Computed values

Within HSE06, on the structure from r2SCAN, of the electrons alone, at long wavelengths, CaAg3F6 (space group #65) is found to have a n of 1.776 and a birefringence of 0.223.

Hf2B2O7 (space group #62) was studied in r2SCAN, of the electrons alone, at long wavelengths, where its n equals 1.981 and its birefringence equals 0.044.

Within r2SCAN, of the electrons alone, at long wavelengths, BeAl2O4 (space group Pnma) is found to have a n of 1.729 and a birefringence of 0.007. When it is measured, the refractive index is 1.748 (chrysoberyl, natural mineral) and the size of the birefringence is 0.009 (chrysoberyl, single crystal, approximate).

Within r2SCAN0, of the electrons alone, at long wavelengths, Ba35ZnO36 (space group #156) is found to have a n of 1.925 and a birefringence of 0.027.

Within PBE0, of the electrons alone, at long wavelengths, ScGa3O6 (space group #146) is found to have a n of 1.979 and a birefringence of 0.038.

Within r2SCAN, of the electrons alone, at long wavelengths, ThZr2O6 (space group #12) is found to have a n of 2.041 and a birefringence of 0.082.

La2CoHfO6 (space group P21/c) was studied in HSE06, on the structure from r2SCAN+U+rVV10, of the electrons alone, at long wavelengths, where its n equals 2.093 and its birefringence equals 0.033.